{"compound": "fluorinated α-Al2O3(0001), with 10.2 F per nm²", "system": "top Al atom (originally bonded to 3 F and 3 O) carrying 1 NMe2 (the surface has 1 F fewer), in a rebuilt form of the surface, 1.37 nm² cell", "method": "r²SCAN+rVV10", "remark": "the surface has many rebuilt forms, and lower ones may exist", "outward relaxation of the Al atom [Å]": 0.06}